Computed values

Q: What does HISS give for defect complex of an oxygen vacancy and an added hydrogen atom near the a-La$_{2}$O$_{3}$/a-SiO$_{2}$ heterointerface (0.5 Å into the a-La$_{2}$O$_{3}$ from interface 1) (remark: one site in one model; a metastable level in HSE06; includes a wider rearrangement of the stack; the same calculation in HSE06 missed its lab check)?
A: The (0/-1) charge transition level above the VBM of amorphous La$_{2}$O$_{3}$ is 3.58 eV.